DFT results

crystal, space group, functional, result
vanadium sulfide V3S, I-42m, DFT-r2SCAN, plasma frequency 2.0 eV; RMS Fermi speed 0.15 ×10⁶ m/s; logarithmic moment ω_ln of the Eliashberg function 24 meV; root-mean-square phonon energy ħω_2 weighted by electron–phonon coupling 28 meV; λ⟨ω²⟩ 480 meV²; phonon energy at 50% of the integrated e-ph coupling strength λ 25 meV
barium aluminum silicide BaAl2Si2, Cmcm, DFT-r2SCAN, plasma frequency 2.2 eV; RMS Fermi speed 0.53 ×10⁶ m/s; N_↑(E_F) + N_↓(E_F) 0.16 per eV per atom; electron–phonon coupling constant λ 0.43; λ_tr 0.34; λ_tr-weighted median phonon energy 11 meV
magnesium rhodium arsenide MgRh6As4, P-6m2, DFT-r2SCAN, plasma frequency 2.7 eV; RMS Fermi speed 0.33 ×10⁶ m/s; N_↑(E_F) + N_↓(E_F) 0.40 per eV per atom; electron–phonon coupling constant λ 0.46; λ_tr 0.49; λ_tr-weighted median phonon energy 15 meV
D022 Ni3Ta, -, DFT-r2SCAN, plasma frequency 4.3 eV; RMS Fermi speed 0.49 ×10⁶ m/s; N_↑(E_F) + N_↓(E_F) 0.37 per eV per atom; electron–phonon coupling constant λ 0.16; λ_tr 0.17; λ_tr-weighted median phonon energy 21 meV
MgAgAu2 intermetallic, I4/mmm, PBEsol + SOC, "Drude plasma frequency in the a direction 8.1 eV; ħω_p,c 8.1 eV"
Co2Pt3Cu intermetallic, P4/mmm, DFT-PBEsol, ω_p for majority-spin electrons 5.2 eV; majority-spin DOS at E_F 0.21 per eV per atom; λ (majority spin) 0.15; transport EPC parameter in the majority spin channel 0.14; Drude plasma energy ħω_p in the minority-spin channel 3.4 eV; density of states at the Fermi energy in the minority spin channel 0.61 per eV per atom
niobium digermanide (NbGe2), P6222, DFT-r2SCAN, plasma frequency 3.5 eV; RMS Fermi speed 0.36 ×10⁶ m/s; logarithmic moment ω_ln of the Eliashberg function 20 meV; root-mean-square phonon energy ħω_2 weighted by electron–phonon coupling 22 meV; λ⟨ω²⟩ 320 meV²; phonon energy at 50% of the integrated e-ph coupling strength λ 21 meV
Ru5Si3, Pbam, DFT-r2SCAN, "Drude plasma frequency in the a direction 2.5 eV; ħω_p,b 2.4 eV; ħω_p,c 4.0 eV"